Calculated properties

Within Boltzmann equation in the hybrid HSE06, As₄BaCs₄O₁₂Sr₃ (P3, No. 143) is found to have a coherence (tunnelling) conductivity normalised to total κ_L at 300 K (HSE06 + BTE) of 30.78 %, a ratio of maximum to minimum directional lattice thermal conductivity at 300 K from the Boltzmann transport equation with HSE06 of 2.91, a lowest directional lattice thermal conductivity at 300 K from the Boltzmann transport equation with HSE06 of 0.34 W/(m K), an average fractional linewidth Γ/ω at T = 300 K from the HSE06 phonon BTE of 5.76 % and a HSE06 lattice thermal conductivity κ_lat at 300 K, averaged over x, y and z of 0.77 W/(m K).

Within anisotropic Eliashberg theory in r2SCAN, the sodium calcium gallium phosphide NaCaGa₄P₄ (P-3m1, No. 164) (spin-orbit: if heavy) is found to have a superconducting transition temperature from anisotropic Eliashberg theory in r2SCAN, including any correction for spin-orbit coupling of 2.6 K.

CuGe₃SbSe₅ (P3m1, No. 156) (wavelength: 248) was studied in HSE06 with independent particles, at long wavelengths, where its long-wavelength refractive index (HSE06-IPA) equals 4.87 and its static birefringence Δn (HSE06, IPA) equals 0.382.

Within r²SCAN, CdSiTe₄Zn (I-4, No. 82) (carriers: holes, per-atom: 0.1) is found to have a superconducting T_c at 0.1 holes/atom (r2SCAN) of 2.7 K, a superconducting critical temperature T_c at a hole doping of 0.1 per atom (anisotropic theory, r2SCAN) of 3.0 K, a λ (r2SCAN, 0.1 holes/atom) of 0.69 and a r2SCAN logarithmically averaged phonon energy ħω_log at a doping of 0.1 holes per atom of 7.8 meV.

Al₂Dy₂NiO₁₁Sr₄ (C2/m, No. 12) was studied in HSE (remark: 4f levels left out), where its calculated band gap equals 4.29 eV.

the magnesium mercury cadmium sulfide MgHgCd₂S₄ (I-42m, No. 121) was studied in r2SCAN, averaged at 300 K, over all directions, where its average effective mass of holes equals 1.04 mₑ.

the cesium tin iodide CsSn₂I₅ (C2/m, No. 12) was studied in r2SCAN+rVV10, where its total (electronic + ionic) dielectric constant equals 47.4.

Within r2SCAN+rVV10, the (10-11) face of titanium tin oxide TiSn₃O₅ (R3, No. 146) is found to have an E_surf of 0.26 J/m².